DFT results

Crystal & Space group & Method & Result \\
\hline
orthorhombic BiCa$_{3}$O$_{3}$Cl$_{3}$ & Pnma, no. 62 & DFT-r2SCAN & hole mass parallel to the c-axis 6.7 m₀; hole eff. mass (b direction) 7.2 m₀; hole mass along the a-axis 8.4 m₀ \\
Pd5RhSe12 & C2/m & r2SCAN+rVV10 & average volume per atom 20.7 Å3/atom \\
MgMnSe2 & Pna21 & r2SCAN+rVV10 & n(Mn 3d) per atom summed over filled states 5.3; occupied Mn 3d band center relative to the valence band maximum -2.12 eV; n(Se 4p) per atom summed over filled states 5.3; occupied Se 4p band center relative to the valence band maximum -2.07 eV \\
monoclinic CrPb$_{2}$NaCl$_{8}$ & P2/m, no. 10 & r2SCAN+U+rVV10 & average volume per atom 26.8 Å3/atom \\
monoclinic Pd$_{2}$ThEu & P2$_{1}$/m, no. 11 & DFT-r2SCAN & n(Th 5f) per atom summed over filled states 0.5; centre of gravity of the occupied Th 5f states with respect to the Fermi energy -2.58 eV; n(Pd 4d) per atom summed over filled states 9.2; centre of gravity of the occupied Pd 4d states with respect to the Fermi energy -3.62 eV \\
orthorhombic InY$_{2}$La$_{5}$ & Fmm2, no. 42 & DFT-r2SCAN & n(In 5s) per atom summed over filled states 1.2; centre of gravity of the occupied In 5s states with respect to the Fermi energy -5.33 eV; n(In 5p) per atom summed over filled states 2.2; centre of gravity of the occupied In 5p states with respect to the Fermi energy -1.34 eV \\
hexagonal Cu$_{4}$Ni$_{2}$Hf$_{3}$ & P$\bar{6}$2m, no. 189 & DFT-r2SCAN & compression modulus 161 GPa \\
hexagonal GaCo$_{3}$Hf$_{2}$ & P6$_{3}$/mmc, no. 194 & DFT-r2SCAN & n(Hf 5d) per atom summed over filled states 3.1; centre of gravity of the occupied Hf 5d states with respect to the Fermi energy -2.59 eV; n(Co 3d) per atom summed over filled states 7.7; centre of gravity of the occupied Co 3d states with respect to the Fermi energy -2.60 eV; n(Ga 4s) per atom summed over filled states 1.1; centre of gravity of the occupied Ga 4s states with respect to the Fermi energy -7.60 eV \\
orthorhombic AlPt$_{4}$La & Cmmm, no. 65 & DFT-r2SCAN & CIE L* 81; a* -1; b* 3; CIELAB chroma C* 4 \\
monoclinic VCeF$_{6}$ & C2/m, no. 12 & r2SCAN+U & electric field gradient (EFG) V$_{zz}$ at vanadium nuclei 8.49 ×10²¹ V/m²; (V$_{xx}$ − V$_{yy}$)/V$_{zz}$ at the V site 0.05; V quadrupolar coupling constant C$_{Q}$ (absolute value) 10.7 MHz; maximum vanadium nuclear quadrupole resonance (NQR) frequency 2.29 MHz \\
monoclinic CdSrLi$_{2}$Cl$_{6}$ & C2/c, no. 15 & r2SCAN+rVV10 & electric field gradient (EFG) V$_{zz}$ at lithium nuclei 0.058 ×10²¹ V/m²; (V$_{xx}$ − V$_{yy}$)/V$_{zz}$ at the Li site 0.73; Li quadrupolar coupling constant C$_{Q}$ (absolute value) 0.056 MHz; maximum lithium nuclear quadrupole resonance (NQR) frequency 0.031 MHz; electric field gradient (EFG) V$_{zz}$ at strontium nuclei 3.43 ×10²¹ V/m²; (V$_{xx}$ − V$_{yy}$)/V$_{zz}$ at the Sr site 0.20 \\
RhIr2Pt & R3m & DFT-r2SCAN & distance between nearest iridium atoms 2.68 angstrom; closest Rh–Ir contact distance 2.68 angstrom; distance between nearest platinum atoms 2.73 angstrom \\
tetragonal Zn$_{3}$AgBa$_{2}$Sb$_{4}$ & P$\bar{4}$m2, no. 115 & r2SCAN+rVV10 & ε″ (interband, 3 eV) 19; ε″ (interband, 5 eV) 6.5 \\
C10H18MgN12O6 & P-1 & r2SCAN+rVV10 shifted to the HSE06 gap & refractive index for 589 nm light polarised at an angle of 34° to the b-axis 1.49; refractive index (589 nm, 54° from c) 1.84; principal refractive index at 589 nm (35° from a) 2.03 \\
CaMg2(PO4)2 & P-3 & DFT-r2SCAN & electric field gradient (EFG) V$_{zz}$ at calcium nuclei -0.52 ×10²¹ V/m²; (V$_{xx}$ − V$_{yy}$)/V$_{zz}$ at the Ca site 0.00; Ca quadrupolar coupling constant C$_{Q}$ (absolute value) 0.512 MHz; maximum calcium nuclear quadrupole resonance (NQR) frequency 0.110 MHz; electric field gradient (EFG) V$_{zz}$ at magnesium nuclei -1.19 ×10²¹ V/m²; (V$_{xx}$ − V$_{yy}$)/V$_{zz}$ at the Mg site 0.00 \\
monoclinic SnIn & P2$_{1}$/m, no. 11 & DFT-r2SCAN & CIE L* 94; a* 0.00; b* -1; CIELAB chroma C* 1 \\